Al1 Cu1 La1 [Pnma] / DFT-r2SCAN / occupation n_5d per La atom: 2.5 / occupied La 5d band center relative to the Fermi level: -2.10 eV / occupation n_4f per La atom: 0.2 / occupied La 4f band center relative to the Fermi level: -1.47 eV / occupation n_3d per Cu atom: 9.7 / occupied Cu 3d band center relative to the Fermi level: -3.29 eV
Hf1 Mn2 Se6 Tl3 [C2/m] / r2SCAN+rVV10 / occupation n_4p per Se atom: 4.7 / occupied Se 4p band center relative to the Fermi level: -2.85 eV
Co1 Ga8 Lu2 [P4/mmm] / DFT-r2SCAN / occupation n_5d per Lu atom: 2.6 / occupied Lu 5d band center relative to the Fermi level: -3.18 eV / occupation n_4f per Lu atom: 14 / occupied Lu 4f band center relative to the Fermi level: -4.94 eV / occupation n_3d per Co atom: 8.0 / occupied Co 3d band center relative to the Fermi level: -1.88 eV
Ni2In-type CaH2 [P63/mmc] / DFT-r2SCAN / occupation n_1s per H atom: 1.6 / occupied H 1s band center relative to the valence band maximum: -3.71 eV
Ta5Ga2C3 [R-3m] / DFT-r2SCAN / occupation n_2p per C atom: 3.3 / occupied C 2p band center relative to the Fermi level: -5.24 eV
Bi2 Mg1 Pd2 Zr1 [I-42d] / DFT-r2SCAN / occupation n_6p per Bi atom: 3.9 / occupied Bi 6p band center relative to the Fermi level: -3.43 eV
At5 Ca4 P1 [C2/m] / r2SCAN+rVV10 / occupation n_3p per P atom: 5.0 / occupied P 3p band center relative to the valence band maximum: -0.54 eV / occupation n_6p per At atom: 5.7 / occupied At 6p band center relative to the valence band maximum: -2.03 eV
Cr1 Fe2 Pt8 [C2/m] / DFT-r2SCAN / occupation n_3d per Cr atom: 4.8 / occupied Cr 3d band center relative to the Fermi level: -2.18 eV / occupation n_3d per Fe atom: 6.4 / occupied Fe 3d band center relative to the Fermi level: -3.92 eV / occupation n_5d per Pt atom: 9.0 / occupied Pt 5d band center relative to the Fermi level: -3.61 eV
In4 La3 Pt4 [Immm] / DFT-r2SCAN / occupation n_5d per La atom: 2.0 / occupied La 5d band center relative to the Fermi level: -2.76 eV / occupation n_4f per La atom: 0.2 / occupied La 4f band center relative to the Fermi level: -2.14 eV / occupation n_5d per Pt atom: 9.0 / occupied Pt 5d band center relative to the Fermi level: -3.38 eV
Cl3 Cu3 H6 O6 Y1 [P-3m1] / r2SCAN+U / occupation n_4d per Y atom: 1.1 / occupied Y 4d band center relative to the valence band maximum: -3.55 eV / occupation n_3d per Cu atom: 9.2 / occupied Cu 3d band center relative to the valence band maximum: -3.16 eV / occupation n_2p per O atom: 5.1 / occupied O 2p band center relative to the valence band maximum: -3.82 eV
O7 P2 Ti1 [P2_1/c] / DFT-r2SCAN / occupation n_3d per Ti atom: 1.9 / occupied Ti 3d band center relative to the valence band maximum: -4.00 eV / occupation n_3p per P atom: 1.0 / occupied P 3p band center relative to the valence band maximum: -5.42 eV / occupation n_2p per O atom: 5.0 / occupied O 2p band center relative to the valence band maximum: -3.01 eV
C7 Lu5 Re2 [Cmmm] / DFT-r2SCAN / occupation n_2p per C atom: 3.2 / occupied C 2p band center relative to the Fermi level: -4.43 eV
Ba8AgBi5 [I-4] / r2SCAN+rVV10 / occupation n_5p per Ba atom: 6.0 / occupied Ba 5p band center relative to the valence band maximum: -13.57 eV / occupation n_4d per Ag atom: 10 / occupied Ag 4d band center relative to the valence band maximum: -4.37 eV / occupation n_6s per Bi atom: 1.8 / occupied Bi 6s band center relative to the valence band maximum: -9.36 eV
Ag1 F4 Y1 [P4/mmm] / DFT-r2SCAN / occupation n_4d per Ag atom: 10 / occupied Ag 4d band center relative to the valence band maximum: -0.46 eV / occupation n_4d per Y atom: 0.9 / occupied Y 4d band center relative to the valence band maximum: -4.73 eV / occupation n_2p per F atom: 5.6 / occupied F 2p band center relative to the valence band maximum: -3.93 eV
C9H13F6N2O2PRu [P1] / r2SCAN+rVV10 / occupation n_2p per C atom: 2.8 / occupied C 2p band center relative to the valence band maximum: -5.47 eV / occupation n_3p per P atom: 0.8 / occupied P 3p band center relative to the valence band maximum: -8.51 eV / occupation n_2p per O atom: 4.7 / occupied O 2p band center relative to the valence band maximum: -3.76 eV
BiSb3Te6 [Cm] / r2SCAN+rVV10 / occupation n_6s per Bi atom: 2.0 / occupied Bi 6s band center relative to the valence band maximum: -11.17 eV / occupation n_6p per Bi atom: 2.6 / occupation n_5s per Sb atom: 1.9 / occupied Sb 5s band center relative to the valence band maximum: -9.11 eV / occupation n_5p per Sb atom: 2.7
F8 H1 K3 Sn1 [C2/c] / DFT-r2SCAN / occupation n_3p per K atom: 6.0 / occupied K 3p band center relative to the valence band maximum: -8.96 eV / occupation n_5s per Sn atom: 0.5 / occupied Sn 5s band center relative to the valence band maximum: -5.07 eV / occupation n_5p per Sn atom: 0.7 / occupied Sn 5p band center relative to the valence band maximum: -2.81 eV
Ag1 Ca2 Y1 [P4mm] / DFT-r2SCAN / occupation n_4d per Y atom: 2.3 / occupied Y 4d band center relative to the Fermi level: -1.20 eV / occupation n_4d per Ag atom: 9.8 / occupied Ag 4d band center relative to the Fermi level: -5.15 eV
Tl3PaSe4 [Cmmm] / r2SCAN+rVV10 / occupation n_6s per Tl atom: 1.9 / occupied Tl 6s band center relative to the valence band maximum: -4.88 eV / occupation n_6p per Tl atom: 1.0 / occupation n_6d per Pa atom: 2.7 / occupation n_5f per Pa atom: 1.6 / occupied Pa 5f band center relative to the valence band maximum: -1.73 eV
Mg1 Ru2 Ta1 [P4/mmm] / DFT-r2SCAN / occupation n_5d per Ta atom: 3.8 / occupied Ta 5d band center relative to the Fermi level: -3.00 eV / occupation n_4d per Ru atom: 7.6 / occupied Ru 4d band center relative to the Fermi level: -2.13 eV
Br11 In1 Pb5 [C2/m] / r2SCAN+rVV10 / occupation n_4p per Br atom: 5.4 / occupied Br 4p band center relative to the valence band maximum: -1.65 eV
Al1 Au5 Ca1 [I-4m2] / DFT-r2SCAN / occupation n_5d per Au atom: 9.7 / occupied Au 5d band center relative to the Fermi level: -4.79 eV / occupation n_3p per Al atom: 2.6 / occupied Al 3p band center relative to the Fermi level: -4.12 eV
KIn5Cl6 [C2/m] / r2SCAN+rVV10 / occupation n_3p per K atom: 6.0 / occupied K 3p band center relative to the valence band maximum: -13.22 eV / occupation n_5s per In atom: 1.8 / occupied In 5s band center relative to the valence band maximum: -3.05 eV / occupation n_5p per In atom: 0.9 / occupation n_3p per Cl atom: 5.5
C10H16CdN2O4S4 [P-1] / r2SCAN+rVV10 / occupation n_2p per N atom: 3.8 / occupied N 2p band center relative to the valence band maximum: -3.20 eV / occupation n_1s per H atom: 0.7 / occupied H 1s band center relative to the valence band maximum: -5.11 eV / occupation n_4d per Cd atom: 10 / occupied Cd 4d band center relative to the valence band maximum: -6.91 eV
Bi1 Sb5 Y8 [I-4] / r2SCAN+rVV10 / occupation n_4d per Y atom: 2.1 / occupied Y 4d band center relative to the Fermi level: -2.43 eV / occupation n_6s per Bi atom: 1.6 / occupied Bi 6s band center relative to the Fermi level: -11.58 eV / occupation n_6p per Bi atom: 3.8 / occupied Bi 6p band center relative to the Fermi level: -3.02 eV
SCl2 [P212121] / r2SCAN+rVV10 / occupation n_3p per S atom: 3.7 / occupied S 3p band center relative to the valence band maximum: -3.62 eV / occupation n_3p per Cl atom: 5.1 / occupied Cl 3p band center relative to the valence band maximum: -3.46 eV
C6H16Cl2CuN8O2S2 [P21/c] / r2SCAN+rVV10 / occupation n_3p per Cl atom: 5.7 / occupied Cl 3p band center relative to the valence band maximum: -1.33 eV
Ag2 Sc3 Zn3 [P-62m] / DFT-r2SCAN / occupation n_3d per Sc atom: 2.0 / occupied Sc 3d band center relative to the Fermi level: -1.66 eV / occupation n_4d per Ag atom: 9.7 / occupied Ag 4d band center relative to the Fermi level: -5.75 eV / occupation n_3d per Zn atom: 10 / occupied Zn 3d band center relative to the Fermi level: -7.27 eV
Ga2 Nb3 [P4/mbm] / DFT-r2SCAN / occupation n_4d per Nb atom: 4.2 / occupied Nb 4d band center relative to the Fermi level: -1.87 eV / occupation n_4s per Ga atom: 1.0 / occupied Ga 4s band center relative to the Fermi level: -7.12 eV / occupation n_4p per Ga atom: 2.3 / occupied Ga 4p band center relative to the Fermi level: -2.81 eV
Cl4 Co1 Cs1 K1 [P2_1/m] / r2SCAN+U+rVV10 / occupation n_5p per Cs atom: 6.0 / occupied Cs 5p band center relative to the valence band maximum: -6.41 eV / occupation n_3p per K atom: 6.0 / occupied K 3p band center relative to the valence band maximum: -11.82 eV / occupation n_3d per Co atom: 7.2 / occupied Co 3d band center relative to the valence band maximum: -2.69 eV
Gd1 Rb1 S2 [R-3m] / r2SCAN+rVV10 / occupation n_4p per Rb atom: 6.0 / occupied Rb 4p band center relative to the valence band maximum: -10.05 eV / occupation n_5d per Gd atom: 1.8 / occupation n_4f per Gd atom: 7.1 / occupied Gd 4f band center relative to the valence band maximum: -3.75 eV / occupation n_3p per S atom: 4.9
GdThAs2 [R-3m] / r2SCAN+rVV10 / occupation n_4s per As atom: 1.5 / occupied As 4s band center relative to the Fermi level: -10.99 eV / occupation n_4p per As atom: 3.7 / occupied As 4p band center relative to the Fermi level: -3.04 eV